Relaxed structures from a DFT study of the reaction O-Sn(OMe)3* + H2O → O-Sn(OH)(OMe)2* + MeOH (co-reactant's ligand exchange; following O-H* + Sn(OMe)4 → O-Sn(OMe)3* + MeOH; the grafted Sn is bonded to one O and one OH of the surface) on hydroxylated rutile SnO2(110), with 4.7 terminal OH and 4.7 bridging OH per nm²

They can include metastable forms, forms that only their symmetry keeps from distorting, and reference structures, such as a clean host or a free molecule. Many lattices were held, and may come from another functional. Learned potentials proposed many of the starting structures, and made any amorphous part.

A slab (3 C, 32 H, 111 O and 49 Sn atoms), relaxed in r2SCAN+rVV10 with the first 90 atoms held:
195
Lattice="11.7086 0 0 4.0184 10.9974 0 0 0 32.5" pbc="T T F"
H 0.828 0.143 6.004
H 3.453 1.976 6.006
H 6.062 3.806 6
H 8.692 5.643 6.003
H 11.317 7.475 6.007
H 13.927 9.304 6.001
O 2.922 1.295 6.444
O 5.537 3.125 6.444
O 8.164 4.962 6.444
O 10.786 6.794 6.445
O 13.402 8.622 6.445
O 4.319 10.459 6.444
H 6.565 1.755 6.693
H 9.187 3.588 6.692
H 11.807 5.422 6.694
H 2.718 7.256 6.695
H 5.341 9.089 6.694
H 7.963 10.921 6.693
O 7.095 1.01 7.107
O 9.716 2.843 7.107
O 12.337 4.676 7.109
O 3.249 6.51 7.108
O 5.871 8.343 7.108
O 8.492 10.176 7.108
O 9.669 0.12 8.24
O 12.29 1.953 8.241
O 3.202 3.786 8.242
O 5.824 5.619 8.24
O 8.445 7.452 8.241
O 11.066 9.284 8.242
Sn 2.659 1.777 8.392
Sn 5.279 3.61 8.392
Sn 7.901 5.443 8.391
Sn 10.522 7.275 8.392
Sn 13.143 9.109 8.392
Sn 4.056 10.942 8.392
Sn 8.5 1.793 8.464
Sn 11.122 3.626 8.466
Sn 2.034 5.459 8.466
Sn 4.655 7.292 8.465
Sn 7.277 9.125 8.466
Sn 9.898 10.958 8.466
O 4.719 1.633 8.638
O 7.339 3.466 8.635
O 9.961 5.299 8.638
O 12.582 7.132 8.639
O 3.494 8.965 8.635
O 6.116 10.798 8.637
O 7.262 0.776 9.745
O 9.883 2.609 9.745
O 12.504 4.442 9.746
O 3.417 6.274 9.745
O 6.038 8.107 9.745
O 8.659 9.94 9.746
O 11.658 0.071 10.449
O 2.571 1.904 10.45
O 5.192 3.738 10.449
O 7.813 5.571 10.449
O 10.434 7.403 10.45
O 13.055 9.236 10.45
Sn 1.314 0.911 11.747
O 5.114 1.058 11.712
Sn 3.936 2.744 11.747
O 7.735 2.891 11.712
Sn 6.556 4.577 11.747
O 10.356 4.724 11.713
Sn 9.178 6.41 11.747
O 12.977 6.557 11.713
Sn 11.799 8.243 11.747
O 3.89 8.39 11.713
Sn 14.42 10.076 11.748
O 6.511 10.223 11.714
Sn 7.173 0.905 11.802
Sn 9.794 2.737 11.802
Sn 12.415 4.57 11.802
Sn 3.328 6.403 11.802
Sn 5.949 8.236 11.802
Sn 8.57 10.069 11.803
O 9.226 0.759 11.857
O 11.847 2.592 11.857
O 2.76 4.425 11.858
O 5.381 6.258 11.858
O 8.002 8.091 11.858
O 10.623 9.924 11.857
O 2.657 1.782 13.054
O 5.278 3.615 13.054
O 7.899 5.448 13.054
O 10.52 7.281 13.055
O 13.141 9.114 13.055
O 4.054 10.947 13.054
O 3.278 6.479 13.849
O 7.119 0.981 13.851
O 9.742 2.815 13.851
O 12.362 4.642 13.85
O 5.899 8.311 13.853
O 8.512 10.144 13.853
O 9.639 0.17 15.048
O 3.171 3.832 15.045
O 5.797 5.669 15.049
O 11.034 9.331 15.044
Sn 11.69 0.024 15.108
Sn 2.605 1.853 15.104
O 12.259 2.003 15.052
Sn 5.226 3.689 15.102
Sn 7.85 5.523 15.107
Sn 13.705 5.513 15.15
Sn 10.47 7.356 15.114
O 8.417 7.502 15.057
Sn 13.088 9.187 15.107
Sn 5.84 0.014 15.16
O 4.663 1.701 15.2
Sn 8.464 1.852 15.161
O 7.286 3.536 15.2
Sn 11.085 3.686 15.163
O 9.909 5.37 15.2
O 12.529 7.198 15.199
Sn 4.622 7.352 15.159
O 3.441 9.033 15.199
Sn 7.235 9.18 15.169
O 6.058 10.866 15.201
O 3.362 6.349 16.449
O 7.211 0.847 16.458
O 9.832 2.696 16.463
O 12.448 4.537 16.469
O 5.977 8.189 16.478
O 8.601 10.014 16.465
O 11.603 0.141 17.173
O 2.512 1.974 17.165
O 5.136 3.819 17.158
O 7.776 5.649 17.169
O 10.402 7.475 17.186
O 12.999 9.303 17.159
O 5.062 1.12 18.267
O 7.681 2.951 18.263
O 10.316 4.8 18.303
O 3.816 8.435 18.31
O 6.446 10.282 18.297
Sn 3.905 2.787 18.439
Sn 6.532 4.62 18.439
O 12.963 6.633 18.363
Sn 1.273 0.968 18.457
Sn 7.127 0.968 18.519
Sn 9.741 2.824 18.525
Sn 12.372 4.648 18.535
Sn 3.299 6.455 18.496
Sn 9.146 6.471 18.467
Sn 11.776 8.308 18.485
Sn 8.508 10.147 18.526
Sn 14.369 10.129 18.454
Sn 5.884 8.306 18.556
O 9.203 0.829 18.657
O 11.819 2.645 18.691
O 2.737 4.459 18.651
O 5.365 6.29 18.651
O 7.965 8.137 18.71
O 10.573 9.968 18.67
O 2.685 1.753 19.812
O 5.317 3.559 19.793
O 7.927 5.407 19.816
O 10.552 7.248 19.837
O 13.11 9.189 19.773
O 4.079 10.92 19.82
H 3.216 1.005 20.23
H 5.851 2.808 20.204
H 8.461 4.653 20.227
H 4.633 10.18 20.213
H 11.086 6.506 20.25
O 6.855 1.456 20.475
O 9.451 3.298 20.48
O 12.168 5.149 20.496
O 5.536 8.715 20.498
O 8.257 10.649 20.483
O 3.292 6.624 20.556
H 13.555 8.889 20.742
H 6.299 0.784 20.9
H 8.902 2.618 20.901
H 2.482 6.235 20.932
H 7.727 9.975 20.934
H 11.695 4.458 20.984
H 6.069 5.231 21.823
Sn 4.351 7.98 21.918
O 14.149 8.729 21.902
H 4.389 4.702 22.023
C 5.23 5.186 22.528
H 14.302 10.74 22.472
H 12.685 9.984 22.591
C 13.757 9.831 22.74
O 4.896 6.467 23.038
H 6.904 9.391 23.097
O 4.811 9.38 23.246
H 5.528 4.569 23.381
C 6.095 9.339 23.842
H 13.958 9.596 23.784
H 6.243 8.431 24.439
H 6.191 10.211 24.497

A slab (3 C, 32 H, 111 O and 49 Sn atoms), relaxed in r2SCAN+rVV10 with the first 90 atoms held:
195
Lattice="11.7086 0 0 4.0184 10.9974 0 0 0 32.5" pbc="T T F"
H 0.828 0.143 6.004
H 3.453 1.976 6.006
H 6.062 3.806 6
H 8.692 5.643 6.003
H 11.317 7.475 6.007
H 13.927 9.304 6.001
O 2.922 1.295 6.444
O 5.537 3.125 6.444
O 8.164 4.962 6.444
O 10.786 6.794 6.445
O 13.402 8.622 6.445
O 4.319 10.459 6.444
H 6.565 1.755 6.693
H 9.187 3.588 6.692
H 11.807 5.422 6.694
H 2.718 7.256 6.695
H 5.341 9.089 6.694
H 7.963 10.921 6.693
O 7.095 1.01 7.107
O 9.716 2.843 7.107
O 12.337 4.676 7.109
O 3.249 6.51 7.108
O 5.871 8.343 7.108
O 8.492 10.176 7.108
O 9.669 0.12 8.24
O 12.29 1.953 8.241
O 3.202 3.786 8.242
O 5.824 5.619 8.24
O 8.445 7.452 8.241
O 11.066 9.284 8.242
Sn 2.659 1.777 8.392
Sn 5.279 3.61 8.392
Sn 7.901 5.443 8.391
Sn 10.522 7.275 8.392
Sn 13.143 9.109 8.392
Sn 4.056 10.942 8.392
Sn 8.5 1.793 8.464
Sn 11.122 3.626 8.466
Sn 2.034 5.459 8.466
Sn 4.655 7.292 8.465
Sn 7.277 9.125 8.466
Sn 9.898 10.958 8.466
O 4.719 1.633 8.638
O 7.339 3.466 8.635
O 9.961 5.299 8.638
O 12.582 7.132 8.639
O 3.494 8.965 8.635
O 6.116 10.798 8.637
O 7.262 0.776 9.745
O 9.883 2.609 9.745
O 12.504 4.442 9.746
O 3.417 6.274 9.745
O 6.038 8.107 9.745
O 8.659 9.94 9.746
O 11.658 0.071 10.449
O 2.571 1.904 10.45
O 5.192 3.738 10.449
O 7.813 5.571 10.449
O 10.434 7.403 10.45
O 13.055 9.236 10.45
Sn 1.314 0.911 11.747
O 5.114 1.058 11.712
Sn 3.936 2.744 11.747
O 7.735 2.891 11.712
Sn 6.556 4.577 11.747
O 10.356 4.724 11.713
Sn 9.178 6.41 11.747
O 12.977 6.557 11.713
Sn 11.799 8.243 11.747
O 3.89 8.39 11.713
Sn 14.42 10.076 11.748
O 6.511 10.223 11.714
Sn 7.173 0.905 11.802
Sn 9.794 2.737 11.802
Sn 12.415 4.57 11.802
Sn 3.328 6.403 11.802
Sn 5.949 8.236 11.802
Sn 8.57 10.069 11.803
O 9.226 0.759 11.857
O 11.847 2.592 11.857
O 2.76 4.425 11.858
O 5.381 6.258 11.858
O 8.002 8.091 11.858
O 10.623 9.924 11.857
O 2.657 1.782 13.054
O 5.278 3.615 13.054
O 7.899 5.448 13.054
O 10.52 7.281 13.055
O 13.141 9.114 13.055
O 4.054 10.947 13.054
O 3.271 6.477 13.849
O 5.897 8.314 13.847
O 7.115 0.98 13.853
O 9.739 2.815 13.852
O 12.361 4.648 13.852
O 8.52 10.147 13.852
O 9.634 0.169 15.045
O 12.259 2.004 15.049
O 3.171 3.838 15.05
O 5.79 5.666 15.044
O 8.416 7.504 15.048
Sn 11.688 0.025 15.108
Sn 2.602 1.858 15.108
Sn 5.224 3.687 15.106
Sn 7.845 5.524 15.105
Sn 4.615 7.347 15.146
Sn 10.469 7.357 15.107
Sn 13.089 9.19 15.114
O 11.037 9.336 15.055
Sn 5.839 0.018 15.17
O 4.66 1.703 15.2
Sn 8.459 1.85 15.162
O 7.283 3.537 15.201
Sn 11.082 3.686 15.162
O 9.905 5.371 15.201
Sn 13.704 5.519 15.163
O 12.529 7.204 15.199
O 3.44 9.033 15.2
Sn 7.242 9.187 15.156
O 6.059 10.868 15.199
O 5.981 8.181 16.441
O 7.201 0.855 16.47
O 9.829 2.683 16.46
O 12.45 4.531 16.464
O 3.359 6.37 16.467
O 8.598 10.023 16.475
O 11.595 0.146 17.164
O 2.515 1.984 17.17
O 5.132 3.81 17.168
O 7.755 5.652 17.162
O 10.394 7.485 17.169
O 13.015 9.313 17.185
O 5.045 1.12 18.299
O 7.68 2.958 18.274
O 10.297 4.79 18.266
O 12.933 6.637 18.304
O 3.864 8.471 18.347
O 6.431 10.275 18.281
Sn 1.265 0.972 18.449
Sn 6.522 4.626 18.447
Sn 9.149 6.46 18.443
Sn 7.105 0.986 18.535
Sn 3.892 2.805 18.461
Sn 9.744 2.806 18.521
Sn 12.357 4.661 18.527
Sn 3.28 6.485 18.531
Sn 5.91 8.298 18.481
Sn 11.761 8.309 18.468
Sn 14.39 10.143 18.482
O 5.354 6.3 18.649
O 7.977 8.128 18.645
Sn 8.498 10.141 18.551
O 9.172 0.807 18.674
O 11.821 2.664 18.66
O 2.728 4.482 18.693
O 10.579 9.974 18.711
O 11.711 0.033 19.777
O 2.679 1.754 19.817
O 5.303 3.59 19.817
O 7.933 5.409 19.807
O 10.544 7.246 19.816
O 13.17 9.085 19.836
H 3.221 1 20.208
H 5.836 2.841 20.234
H 8.467 4.66 20.217
H 11.077 6.494 20.23
H 13.705 8.344 20.25
O 6.857 1.503 20.486
O 9.483 3.292 20.478
O 12.07 5.133 20.482
O 3.085 6.986 20.495
O 5.863 8.499 20.524
O 8.124 10.538 20.485
H 4.465 10.752 20.706
H 8.924 2.623 20.904
H 11.513 4.458 20.9
H 5.089 8.043 20.897
H 6.348 0.836 20.972
H 2.61 6.296 20.981
H 6.92 6.456 21.845
Sn 7.009 9.751 21.922
O 5.174 10.664 21.911
H 11.993 1.527 22.073
C 0.892 0.848 22.68
C 6.691 6.887 22.824
H 5.599 6.933 22.942
H 1.82 1.349 22.96
O 7.307 8.149 23.022
O 7.841 10.99 23.23
H 0.333 0.582 23.583
H 7.081 6.219 23.598
C 7.649 10.795 24.62
H 6.587 10.816 24.907
H 8.071 9.844 24.964
H 4.134 0.616 25.145

A slab (3 C, 32 H, 111 O and 49 Sn atoms), relaxed in r2SCAN+rVV10 with the first 90 atoms held:
195
Lattice="11.7086 0 0 4.0184 10.9974 0 0 0 32.5" pbc="T T F"
H 0.828 0.143 6.003
H 3.453 1.976 6.006
H 6.062 3.806 6
H 8.692 5.643 6.003
H 11.317 7.475 6.007
H 13.927 9.304 6.001
O 2.922 1.295 6.444
O 5.537 3.125 6.444
O 8.164 4.962 6.444
O 10.786 6.794 6.445
O 13.402 8.622 6.445
O 4.319 10.459 6.444
H 6.565 1.755 6.693
H 9.187 3.588 6.692
H 11.807 5.422 6.694
H 2.718 7.256 6.695
H 5.341 9.089 6.694
H 7.963 10.921 6.693
O 7.095 1.01 7.107
O 9.716 2.843 7.107
O 12.337 4.676 7.109
O 3.249 6.51 7.108
O 5.871 8.343 7.108
O 8.492 10.176 7.108
O 9.669 0.12 8.24
O 12.29 1.953 8.241
O 3.202 3.786 8.242
O 5.824 5.618 8.24
O 8.445 7.452 8.241
O 11.066 9.284 8.242
Sn 2.659 1.777 8.392
Sn 5.279 3.61 8.392
Sn 7.901 5.443 8.391
Sn 10.522 7.275 8.392
Sn 13.143 9.109 8.392
Sn 4.056 10.942 8.392
Sn 8.5 1.793 8.464
Sn 11.122 3.626 8.466
Sn 2.034 5.459 8.466
Sn 4.655 7.292 8.465
Sn 7.277 9.125 8.466
Sn 9.898 10.958 8.466
O 4.719 1.633 8.638
O 7.339 3.466 8.635
O 9.961 5.299 8.638
O 12.582 7.132 8.638
O 3.494 8.965 8.635
O 6.116 10.798 8.637
O 7.262 0.776 9.745
O 9.883 2.609 9.745
O 12.504 4.442 9.746
O 3.417 6.274 9.746
O 6.038 8.107 9.745
O 8.659 9.94 9.746
O 11.658 0.071 10.449
O 5.192 3.738 10.449
O 7.813 5.57 10.449
O 2.571 1.904 10.45
O 10.434 7.403 10.45
O 13.056 9.236 10.45
Sn 1.314 0.911 11.747
O 5.114 1.058 11.712
Sn 3.936 2.744 11.747
O 7.735 2.891 11.712
Sn 6.556 4.577 11.747
O 10.356 4.724 11.713
Sn 9.178 6.41 11.747
O 12.977 6.557 11.713
Sn 11.799 8.243 11.747
O 3.89 8.39 11.713
Sn 14.42 10.076 11.748
O 6.511 10.223 11.714
Sn 7.173 0.904 11.802
Sn 9.794 2.737 11.802
Sn 12.415 4.57 11.802
Sn 3.328 6.403 11.802
Sn 5.949 8.236 11.802
Sn 8.57 10.069 11.802
O 9.226 0.759 11.857
O 11.847 2.592 11.857
O 2.76 4.425 11.858
O 5.381 6.258 11.858
O 8.002 8.091 11.858
O 10.623 9.924 11.857
O 2.657 1.782 13.054
O 5.278 3.615 13.054
O 7.899 5.448 13.054
O 10.52 7.28 13.054
O 13.141 9.114 13.054
O 4.054 10.947 13.054
O 7.123 0.972 13.847
O 3.289 6.46 13.849
O 9.75 2.807 13.85
O 12.37 4.632 13.852
O 5.914 8.293 13.854
O 8.525 10.125 13.851
Sn 11.699 0.009 15.107
O 9.644 0.155 15.055
Sn 2.607 1.841 15.113
O 12.265 1.996 15.061
Sn 5.232 3.671 15.102
O 3.176 3.825 15.069
Sn 7.86 5.51 15.102
Sn 13.711 5.506 15.149
O 5.8 5.654 15.068
Sn 10.48 7.347 15.11
O 8.423 7.494 15.076
Sn 13.103 9.175 15.117
O 11.049 9.324 15.069
Sn 5.846 0.004 15.156
O 4.665 1.688 15.187
Sn 8.471 1.838 15.154
O 7.291 3.524 15.191
Sn 11.094 3.679 15.17
O 9.919 5.362 15.18
O 12.539 7.191 15.186
Sn 4.631 7.338 15.152
O 3.45 9.016 15.179
Sn 7.24 9.173 15.174
O 6.068 10.856 15.174
O 7.206 0.847 16.452
O 9.832 2.685 16.452
O 12.454 4.557 16.479
O 3.341 6.385 16.458
O 5.945 8.211 16.484
O 8.601 10.021 16.461
O 11.637 0.072 17.153
O 2.516 1.925 17.18
O 5.142 3.766 17.16
O 7.805 5.615 17.153
O 10.457 7.434 17.179
O 13.073 9.25 17.191
O 5.072 1.101 18.289
O 7.691 2.937 18.275
O 10.314 4.775 18.27
O 6.462 10.246 18.33
Sn 3.902 2.751 18.443
Sn 6.549 4.594 18.41
Sn 9.171 6.444 18.448
Sn 1.262 0.922 18.491
Sn 7.131 0.956 18.516
Sn 9.76 2.797 18.511
O 5.39 6.253 18.511
Sn 3.331 6.405 18.499
O 13.004 6.621 18.477
Sn 11.794 8.291 18.485
Sn 8.525 10.123 18.525
Sn 14.404 10.149 18.498
O 9.187 0.819 18.612
O 11.833 2.64 18.635
Sn 12.373 4.632 18.552
O 8.019 8.113 18.618
Sn 5.934 8.27 18.562
O 3.83 8.399 18.597
O 10.59 9.95 18.644
O 2.742 4.427 18.669
O 11.709 0.006 19.788
O 2.701 1.724 19.833
O 5.299 3.592 19.815
O 7.928 5.396 19.803
O 10.569 7.221 19.832
O 13.054 9.256 19.809
H 3.23 0.97 20.238
H 5.831 2.847 20.229
H 8.458 4.65 20.214
H 11.086 6.455 20.236
O 6.867 1.449 20.475
O 9.489 3.266 20.475
O 12.009 5.026 20.507
O 8.275 10.579 20.491
O 3.542 6.399 20.598
O 5.944 8.326 20.557
H 13.425 8.909 20.704
H 11.39 4.357 20.843
H 6.322 0.771 20.904
H 8.928 2.591 20.887
H 3.881 5.54 20.89
H 7.715 9.897 20.897
H 4.369 10.62 21.032
Sn 4.344 8.092 21.635
H 13.117 6.653 21.96
O 14.108 8.51 21.964
O 4.559 10.196 22.016
H 10.461 0.12 22.582
H 6.648 6.349 22.587
C 13.29 7.516 22.609
H 12.334 7.995 22.841
C 15.47 10.898 22.987
H 11.969 0.827 23.244
O 4.862 7.21 23.302
C 6.24 6.87 23.462
H 13.758 7.184 23.539
H 6.855 7.76 23.642
H 15.366 10.275 23.875
H 6.317 6.211 24.331

A slab (3 C, 32 H, 111 O and 49 Sn atoms), relaxed in r2SCAN+rVV10 with the first 90 atoms held:
195
Lattice="11.7086 0 0 4.0184 10.9974 0 0 0 32.5" pbc="T T F"
H 0.828 0.143 6.004
H 3.453 1.976 6.006
H 6.062 3.806 6
H 8.692 5.643 6.003
H 11.317 7.475 6.007
H 13.927 9.304 6.001
O 2.922 1.295 6.444
O 5.537 3.125 6.444
O 8.164 4.962 6.444
O 10.786 6.794 6.445
O 13.402 8.622 6.445
O 4.319 10.459 6.444
H 6.565 1.755 6.693
H 9.187 3.588 6.692
H 11.807 5.422 6.694
H 2.718 7.256 6.695
H 5.341 9.089 6.694
H 7.963 10.921 6.693
O 7.095 1.01 7.107
O 9.716 2.843 7.107
O 12.337 4.676 7.109
O 3.249 6.51 7.108
O 5.871 8.343 7.108
O 8.492 10.176 7.108
O 9.669 0.12 8.24
O 12.29 1.953 8.241
O 3.202 3.786 8.242
O 5.824 5.619 8.24
O 8.445 7.452 8.241
O 11.066 9.284 8.242
Sn 2.659 1.777 8.392
Sn 5.279 3.61 8.392
Sn 7.901 5.443 8.391
Sn 10.522 7.275 8.392
Sn 13.143 9.109 8.392
Sn 4.056 10.942 8.392
Sn 8.5 1.793 8.464
Sn 11.122 3.626 8.466
Sn 2.034 5.459 8.466
Sn 4.655 7.292 8.465
Sn 7.277 9.125 8.466
Sn 9.898 10.958 8.466
O 4.719 1.633 8.638
O 7.339 3.466 8.635
O 9.961 5.299 8.638
O 12.582 7.132 8.639
O 3.494 8.965 8.635
O 6.116 10.798 8.637
O 7.262 0.776 9.745
O 9.883 2.609 9.745
O 12.504 4.442 9.746
O 3.417 6.274 9.745
O 6.038 8.107 9.745
O 8.659 9.94 9.746
O 11.658 0.071 10.449
O 2.571 1.904 10.45
O 5.192 3.738 10.449
O 7.813 5.571 10.449
O 10.434 7.403 10.45
O 13.055 9.236 10.45
Sn 1.314 0.911 11.747
O 5.114 1.058 11.712
Sn 3.936 2.744 11.747
O 7.735 2.891 11.712
Sn 6.556 4.577 11.747
O 10.356 4.724 11.713
Sn 9.178 6.41 11.747
O 12.977 6.557 11.713
Sn 11.799 8.243 11.747
O 3.89 8.39 11.713
Sn 14.42 10.076 11.748
O 6.511 10.223 11.714
Sn 7.173 0.905 11.802
Sn 9.794 2.737 11.802
Sn 12.415 4.57 11.802
Sn 3.328 6.403 11.802
Sn 5.949 8.236 11.802
Sn 8.57 10.069 11.803
O 9.226 0.759 11.857
O 11.847 2.592 11.857
O 2.76 4.425 11.858
O 5.381 6.258 11.858
O 8.002 8.091 11.858
O 10.623 9.924 11.857
O 2.657 1.782 13.054
O 5.278 3.615 13.054
O 7.899 5.448 13.054
O 10.52 7.281 13.055
O 13.141 9.114 13.055
O 4.054 10.947 13.054
O 3.274 6.48 13.847
O 7.117 0.982 13.85
O 9.742 2.815 13.851
O 12.359 4.643 13.851
O 5.899 8.314 13.85
O 8.514 10.147 13.853
O 9.636 0.168 15.05
O 3.172 3.836 15.044
O 5.794 5.67 15.047
O 11.036 9.335 15.045
Sn 11.689 0.025 15.107
Sn 2.605 1.857 15.104
O 12.259 2.005 15.055
Sn 5.226 3.69 15.106
Sn 7.848 5.525 15.108
Sn 13.702 5.514 15.15
Sn 10.469 7.359 15.114
O 8.415 7.505 15.057
Sn 13.088 9.187 15.112
Sn 5.841 0.017 15.162
O 4.663 1.703 15.201
Sn 8.461 1.852 15.158
O 7.284 3.538 15.201
Sn 11.083 3.688 15.169
O 9.907 5.373 15.197
O 12.528 7.2 15.2
Sn 4.62 7.352 15.152
O 3.439 9.033 15.202
Sn 7.236 9.185 15.166
O 6.058 10.87 15.198
O 3.358 6.356 16.446
O 7.21 0.852 16.462
O 9.828 2.687 16.457
O 12.452 4.537 16.473
O 5.969 8.196 16.468
O 8.604 10.018 16.464
O 11.602 0.137 17.168
O 2.517 1.987 17.163
O 5.133 3.821 17.165
O 7.768 5.652 17.167
O 10.403 7.484 17.183
O 13 9.301 17.175
O 5.062 1.126 18.277
O 7.676 2.959 18.276
O 10.298 4.796 18.254
O 3.811 8.44 18.344
O 6.452 10.291 18.268
Sn 1.275 0.973 18.444
Sn 3.902 2.794 18.449
Sn 6.527 4.632 18.449
O 12.956 6.633 18.362
Sn 7.123 0.976 18.527
Sn 9.736 2.828 18.515
Sn 12.358 4.651 18.543
Sn 3.289 6.462 18.487
Sn 9.147 6.473 18.457
Sn 5.891 8.315 18.537
Sn 11.772 8.303 18.497
Sn 8.511 10.149 18.525
Sn 14.37 10.139 18.458
O 5.366 6.303 18.627
O 9.201 0.832 18.668
O 11.813 2.64 18.671
O 2.729 4.465 18.682
O 7.97 8.141 18.694
O 10.578 9.971 18.681
O 2.683 1.749 19.811
O 5.3 3.59 19.811
O 7.926 5.42 19.817
O 10.552 7.232 19.832
O 13.112 9.197 19.794
O 4.09 10.922 19.812
H 3.214 0.996 20.221
H 5.831 2.848 20.233
H 8.459 4.671 20.228
H 11.081 6.467 20.237
H 4.643 10.172 20.192
O 6.859 1.465 20.483
O 9.477 3.314 20.475
O 12.011 5.083 20.486
O 3.273 6.625 20.539
O 5.6 8.763 20.48
O 8.237 10.636 20.48
H 13.584 8.899 20.688
H 6.314 0.789 20.914
H 8.946 2.632 20.914
H 11.419 4.409 20.858
H 3.355 5.745 20.943
H 7.691 9.959 20.91
Sn 4.471 7.862 21.846
O 14.394 8.826 21.881
O 4.929 6.026 22.426
H 13.246 10.451 22.358
H 14.998 10.758 22.444
C 14.212 10.025 22.646
H 6.905 5.797 23.042
H 7.175 8.542 23.044
H 6.639 10.235 22.951
C 5.885 5.784 23.448
O 5.128 8.879 23.424
C 6.483 9.281 23.475
H 14.209 9.799 23.713
H 5.69 4.789 23.86
H 5.821 6.516 24.26
H 6.764 9.423 24.525

A slab (3 C, 34 H, 112 O and 49 Sn atoms), relaxed in r2SCAN+rVV10 with the first 90 atoms held:
198
Lattice="11.7086 0 0 4.0184 10.9974 0 0 0 32.5" pbc="T T F"
H 0.828 0.143 6.004
H 3.453 1.976 6.006
H 6.062 3.806 6
H 8.692 5.643 6.003
H 11.317 7.475 6.007
H 13.927 9.304 6.001
O 2.922 1.295 6.444
O 5.537 3.125 6.444
O 8.164 4.962 6.444
O 10.786 6.794 6.445
O 13.402 8.622 6.445
O 4.319 10.459 6.444
H 6.565 1.755 6.693
H 9.187 3.588 6.692
H 11.807 5.422 6.694
H 2.718 7.256 6.695
H 5.341 9.089 6.694
H 7.963 10.921 6.693
O 7.095 1.01 7.107
O 9.716 2.843 7.107
O 12.337 4.676 7.109
O 3.249 6.51 7.108
O 5.871 8.343 7.108
O 8.492 10.176 7.108
O 9.669 0.12 8.24
O 12.29 1.953 8.241
O 3.202 3.786 8.242
O 5.824 5.619 8.24
O 8.445 7.452 8.241
O 11.066 9.284 8.242
Sn 2.659 1.777 8.392
Sn 5.279 3.61 8.392
Sn 7.901 5.443 8.391
Sn 10.522 7.275 8.392
Sn 13.143 9.109 8.392
Sn 4.056 10.942 8.392
Sn 8.5 1.793 8.464
Sn 11.122 3.626 8.466
Sn 2.034 5.459 8.466
Sn 4.655 7.292 8.465
Sn 7.277 9.125 8.466
Sn 9.898 10.958 8.466
O 4.719 1.633 8.638
O 7.339 3.466 8.635
O 9.961 5.299 8.638
O 12.582 7.132 8.639
O 3.494 8.965 8.635
O 6.116 10.798 8.637
O 7.262 0.776 9.745
O 9.883 2.609 9.745
O 12.504 4.442 9.746
O 3.417 6.274 9.745
O 6.038 8.107 9.745
O 8.659 9.94 9.746
O 11.658 0.071 10.449
O 2.571 1.904 10.45
O 5.192 3.738 10.449
O 7.813 5.571 10.449
O 10.434 7.403 10.45
O 13.055 9.236 10.45
Sn 1.314 0.911 11.747
O 5.114 1.058 11.712
Sn 3.936 2.744 11.747
O 7.735 2.891 11.712
Sn 6.556 4.577 11.747
O 10.356 4.724 11.713
Sn 9.178 6.41 11.747
O 12.977 6.557 11.713
Sn 11.799 8.243 11.747
O 3.89 8.39 11.713
Sn 14.42 10.076 11.748
O 6.511 10.223 11.714
Sn 7.173 0.905 11.802
Sn 9.794 2.737 11.802
Sn 12.415 4.57 11.802
Sn 3.328 6.403 11.802
Sn 5.949 8.236 11.802
Sn 8.57 10.069 11.803
O 9.226 0.759 11.857
O 11.847 2.592 11.857
O 2.76 4.425 11.858
O 5.381 6.258 11.858
O 8.002 8.091 11.858
O 10.623 9.924 11.857
O 2.657 1.782 13.054
O 5.278 3.615 13.054
O 7.899 5.448 13.054
O 10.52 7.281 13.055
O 13.141 9.114 13.055
O 4.054 10.947 13.054
O 12.358 4.643 13.847
O 3.277 6.482 13.845
O 7.119 0.981 13.851
O 9.74 2.814 13.851
O 5.901 8.314 13.852
O 8.513 10.144 13.854
O 9.637 0.17 15.049
O 12.258 2.005 15.05
O 3.171 3.834 15.043
O 5.794 5.671 15.045
O 11.034 9.333 15.044
Sn 11.689 0.025 15.106
Sn 2.604 1.855 15.105
Sn 5.226 3.691 15.108
Sn 7.847 5.524 15.111
Sn 13.703 5.514 15.142
Sn 10.468 7.358 15.114
O 8.415 7.503 15.059
Sn 13.087 9.187 15.109
Sn 5.84 0.016 15.161
O 4.663 1.703 15.203
Sn 8.461 1.852 15.162
O 7.285 3.537 15.196
Sn 11.081 3.686 15.161
O 9.907 5.372 15.201
O 12.527 7.199 15.198
Sn 4.623 7.355 15.156
O 3.438 9.034 15.199
Sn 7.234 9.183 15.172
O 6.058 10.868 15.196
O 3.359 6.35 16.437
O 7.208 0.851 16.462
O 9.827 2.699 16.463
O 12.446 4.537 16.461
O 5.971 8.195 16.479
O 8.605 10.014 16.467
O 11.604 0.14 17.166
O 2.513 1.976 17.164
O 5.139 3.824 17.166
O 7.767 5.648 17.172
O 10.401 7.481 17.186
O 12.998 9.304 17.166
O 5.063 1.119 18.278
O 7.675 2.961 18.277
O 10.317 4.801 18.301
O 12.954 6.631 18.35
O 3.805 8.429 18.319
O 6.454 10.287 18.277
Sn 3.906 2.787 18.442
Sn 1.273 0.965 18.453
Sn 7.125 0.976 18.525
Sn 9.736 2.827 18.525
Sn 6.522 4.635 18.469
Sn 12.369 4.644 18.524
Sn 3.291 6.449 18.473
Sn 9.144 6.473 18.457
Sn 11.778 8.308 18.489
Sn 8.511 10.145 18.528
Sn 14.372 10.135 18.453
O 2.73 4.455 18.631
O 5.356 6.308 18.638
Sn 5.88 8.32 18.559
O 9.202 0.831 18.655
O 11.816 2.642 18.687
O 7.963 8.137 18.713
O 10.577 9.969 18.679
O 2.682 1.751 19.813
O 5.295 3.573 19.805
O 7.946 5.409 19.808
O 10.554 7.244 19.838
O 13.113 9.2 19.79
O 4.092 10.905 19.805
H 3.215 1 20.225
H 5.826 2.84 20.236
H 8.475 4.658 20.225
H 11.087 6.502 20.246
H 4.629 10.126 20.191
O 6.875 1.453 20.484
O 9.459 3.289 20.487
O 12.183 5.124 20.496
O 3.215 6.566 20.529
O 5.508 8.784 20.493
O 8.235 10.634 20.487
H 13.634 8.913 20.683
H 6.331 0.778 20.917
H 8.889 2.617 20.892
H 2.515 6.004 20.905
H 7.676 9.964 20.912
H 11.699 4.43 20.967
Sn 4.489 7.67 21.827
O 14.437 8.826 21.82
O 5.624 6.047 21.914
H 7.545 6.854 22.15
H 15.018 10.811 22.17
H 13.311 10.418 22.463
H 7.323 5.155 22.599
C 6.847 6.143 22.618
C 14.337 10.046 22.558
H 5.829 10.387 22.945
H 7.039 9.111 23.214
H 14.096 7.307 23.379
O 3.128 6.687 23.473
O 5.055 8.538 23.553
C 6.076 9.512 23.565
H 14.568 9.878 23.614
H 6.708 6.437 23.667
H 3.649 7.035 24.217
H 6.215 9.859 24.595
